formula, symmetry, case, method, remark, result
antipolar o-HfO2 (Pbca) with 6.25% La cation substitution compensated by 1.56% vacancies on the O sublattice, -, "ε_xx = ε_yy = -1% referred to the polar phase's (111) plane, this phase's own lowest-energy orientation, one SQS realization, Hf30La2O63", r²SCAN+rVV10, not checked against measurements, shortest edge length of the pseudo-cubic unit cell 5.001 Å; intermediate edge length of the pseudocubic cell 5.068 Å; maximum pseudocubic lattice parameter 5.235 Å
polar o-phase (Pca21) HfO2 (100) film with 6 layers of metal ions and vacuum on both sides, -, "1×2 surface cell, polar axis c, bare, 1 Nb and 1 N replacing Hf and O respectively per 51 Å² cell, dopants one cation layer beneath the surface", r²SCAN+rVV10, not checked against measurements; the doped film is only metastable; the k-mesh can miss a band edge, E_vac − E_VBM at the surface closest to the dopants 7.52 eV; ionization potential on the side away from the dopants 7.67 eV; electron affinity χ on the dopant side 4.09 eV; electron affinity χ on the far side of the film 4.24 eV; theoretical energy band gap (counting any surface states) 3.43 eV
Si2N2O, Cmc21, "vanadium (V, which isn't a vacancy) on Si's site, charge 0, spin 1/2, about C1 symmetry, nucleus: Si with 1 O at 1.62 Å and 3 N at 1.71 to 1.73 Å, 2.97 Å from the atom with the most spin", DD-PBE0 on HSE06 geometries, the isotropic part lacks core polarization, Si-29 contact hyperfine constant -14.5 MHz; ²⁹Si anisotropic hyperfine parameter b (with A∥ = a + 2b) -1.23 MHz
one bromine atom introduced into the amorphous TiSi structure, -, "mean across supercells, equilibrium occupancy θ = 0.5 at the most stable site, ideal Br2 gas", PBEsol on rescaled r²SCAN geometries, "not checked against measurements; a site's energy may be too low, if the glass itself settled; a most stable site has a host atom moved to another place, and a lower one may have been missed; a learned potential made the glass", log₁₀(P_gas/1 bar) at T = 25 °C 13.5; log₁₀(P_gas/1 bar) at T = 100 °C 12.7; log₁₀(P_gas/1 bar) at T = 400 °C 11.2
hafnium oxide (HfO2), Pca21, "defect pair of a substitutional yttrium impurity at the hafnium site and an interstitial hydrogen atom (Y_Hf–H_i), charge 0, C1 symmetry, atom: the defect's H, with 1 O and 2 Hf as neighbours", DFT (r2SCAN), -, H...O separation to the closest acceptor toward which the O-H bond is directed 1.95 Å; O···O distance to the nearest acceptor that the O–H bond points toward 2.66 Å; ∠O–H···O (nearest acceptor faced by O–H) 128 °
"a Si dangling bond (backed by one Ge, one O and one Si) near the interface of HfO2/SiO2 on Si0.75Ge0.25(001) strained to Si", -, "0.6 Å into the Si0.75Ge0.25 from interface 1, the upper (001) face of Si0.75Ge0.25 against SiO2, total charge 0, reaction: Si• + H2O → Si-OH + H", LC-ωPBE, "one path at one site in one model; the released atom ends up bonded, not free; an end point may not be fully relaxed; the path dips below its start; not checked against measurements", forward activation energy 0.66 eV
gas-phase dissociative ionization e⁻ + GeH3(hmds) → GeH2(hmds)⁺ + H + 2 e⁻, -, hmds: bis(trimethylsilyl)amido, PBE0-D3(BJ)//ωB97X-D3(BJ), not checked against measurements, reaction threshold energy from thermochemistry at 0 K 9.56 eV
amorphous gallium zinc oxide with an atomic Ga:Zn ratio of 5:1, -, "Ga atom (bonded to 4 O at 1.83 to 1.89 Å), sample 4, generated by quenching, no defect introduced", LAK on r²SCAN geometries, such values missed their lab check; a learned potential made the glass, C_Q(⁷¹Ga) 18.2 MHz
amorphous In-Ga oxide (In:Ga = 1:5), -, "O atom (bonded to 1 In and 2 Ga; 1.77 Å from the defect) at interstitial H (charge +1; as a hydroxyl; nearest metals Ga at 2.3 Å, Ga at 2.5 Å, Ga at 2.6 Å, Ga at 2.7 Å and Ga at 2.9 Å)", DFT (r2SCAN), such values missed their lab check; a learned potential made the glass, ¹⁷O NMR quadrupolar coupling parameter C_Q 4.05 MHz; electric field gradient asymmetry parameter 0.80
gaseous ZrCl3(NHtBu), -, name: (tert-butylamido)trichlorozirconium, G0W0@ωB97X-D3(BJ)//ωB97X-D3(BJ), not checked against measurements, "binding energy of occupied level 13, counted from the highest, with levels of like energy grouped 15.8 eV; binding energy of occupied level 14, counted from the highest, with levels of like energy grouped 15.9 eV; binding energy of occupied level 15, counted from the highest, with levels of like energy grouped 16.6 eV; binding energy of occupied level 16, counted from the highest, with levels of like energy grouped 18.9 eV; binding energy of occupied level 17, counted from the highest, with levels of like energy grouped 22.9 eV; binding energy of occupied level 18, counted from the highest, with levels of like energy grouped 24.2 eV"
amorphous indium zinc oxide with an atomic In:Zn ratio of 1:2, -, "O atom (bonded to 2 In and 2 Zn; 2.92 Å from the defect) at an O vacancy (charge 0; the missing O was bonded to 3 Zn; nearest metals Zn at 1.5 Å, Zn at 1.7 Å, Zn at 1.7 Å, Zn at 2.9 Å and Zn at 3.2 Å)", LAK on r²SCAN geometries, such values missed their lab check; a learned potential made the glass, ¹⁷O NMR quadrupolar coupling parameter C_Q 4.06 MHz
amorphous-phase Nb2O5, -, "reaction Nb-O + HBr → Nb-Br + H-O of one molecule with one Nb-O bond, site selected as typical, Nb–O distance 1.94 Å, first shell of 7 O for the attacked Nb and 2 Nb for the leaving O, Nb–O–Nb = 166°", r²SCAN+rVV10, a learned potential made the glass; the attacked bond doesn't fully break, ZPE correction to the TS energy (relative to the gas-phase molecule and the empty glass) 0.05 eV